We ran r2SCAN on the lead tin telluride PbSnTe2 (space group P4/mmm) and found that its magnetic moment is 0.00 μB per atom. We ran r2SCAN on the Ir-Ag compound IrAg3 (space group Cmmm) (remark: the magnetic order is undecided) and found that its magnetic moment is 0.11 μB per atom. When Zr5Al (space group Cmmm) is calculated with r2SCAN, the magnetic moment is 0.00 μB per atom. When Y3InO (space group Pm-3m) is calculated with r2SCAN, the magnetic moment is 0.00 μB per atom.